DFT-PBE gives Zn6S3Te2Se (P31m) a volume of 23.7 Å^3/atom.